Simulation summary

B1 Se1 (R-3m, no. 166), two-dimensional crystal, 4-layer | LDA | electron affinity: 3.3 eV
copper bismuth sulfide (CuBiS2) (Fdd2, no. 43), (010) surface plane, slab thickness = 9.7 Å | HSE06 (remark: doubtful: the cells may differ in a second way, such as a distortion that only some of them made, so their differences needn't come from the stated change) | electron affinity: 3.5 eV
Pb5 Se3 Te2 (Immm, no. 71), (010) surface plane, slab thickness = 6.3 Å | HSE06 | electron affinity: 3.2 eV
tin germanide (SnGe5) (Cmc21, no. 36), (110) surface plane, hydrogen-terminated film, 12.3 Å thick | HSE06 | electron affinity: 3.3 eV